Within RPBE, the rhodium ditelluride(100) surface (#12) (slab: large) is found to have an E$_{ad}$ of H using RPBE of -0.21 eV, a *CH$_3$ adsorption energy ΔE from RPBE of 0.98 eV and a DFT-RPBE adsorption energy of atomic hydrogen minus that of CH$_3$ of -1.19 eV.
Within RPBE, the MgCrTi$_2$N$_4$(100) surface (#119) (slab: large) is found to have an E$_{ad}$ of H using RPBE of 0.03 eV, a *OH adsorption energy ΔE from RPBE of -0.37 eV and a DFT-RPBE adsorption energy of atomic hydrogen minus that of OH of 0.40 eV.
the Fe$_3$AlB$_4$(111) surface (#47) (slab: large) was studied in RPBE, where its E$_{ad}$ of H using RPBE equals -0.50 eV, its E$_{ad}$ of N using RPBE equals -0.61 eV and its ΔE_H* − ΔE_N* (RPBE) equals 0.11 eV.
Within RPBE, the FeCoSi$_2$(102) surface (#4) is found to have an E$_{ad}$ of H using RPBE of -0.42 eV.
Within RPBE, the (100) surface of Co2Sb3As (P21) is found to have an E$_{ad}$ of H using RPBE of -0.01 eV.
the Ti$_4$WGe$_5$Sb$_5$(001) surface (#129) (slab: large) was studied in RPBE, where its E$_{ad}$ of H using RPBE equals -0.03 eV, its *OH adsorption energy ΔE from RPBE equals 0.47 eV and its DFT-RPBE adsorption energy of atomic hydrogen minus that of OH equals -0.50 eV.
Within RPBE, Ni2TmP2 (103) (#139) is found to have an E$_{ad}$ of H using RPBE of 0.33 eV, an E$_{ad}$ of S using RPBE of -1.23 eV and a ΔE_H* − ΔE_S* (RPBE) of 1.56 eV.
the L12 Ni$_3$Ge(111) surface was studied in RPBE, where its E$_{ad}$ of H using RPBE equals -0.77 eV, its E$_{ad}$ of S using RPBE equals -1.49 eV and its ΔE_H* − ΔE_S* (RPBE) equals 0.72 eV.
The (001) surface of Cu3Se2 (P-421m) (slab: large) was studied in RPBE, where its E$_{ad}$ of H using RPBE equals 0.43 eV, its *CO adsorption energy ΔE from RPBE equals -0.57 eV and its DFT-RPBE adsorption energy of atomic hydrogen minus that of CO equals 1.00 eV.
Within RPBE, the Pd$_6$Ge$_2$Bi(011) surface (#62) is found to have an E$_{ad}$ of H using RPBE of -0.02 eV.
the In$_2$Zr$_6$P$_3$S$_6$(001) surface (#12) was studied in RPBE, where its E$_{ad}$ of H using RPBE equals 1.20 eV.
the CuNiO$_2$(001) surface (#141) was studied in RPBE, where its E$_{ad}$ of H using RPBE equals -0.68 eV, its *OH adsorption energy ΔE from RPBE equals 1.09 eV and its DFT-RPBE adsorption energy of atomic hydrogen minus that of OH equals -1.77 eV.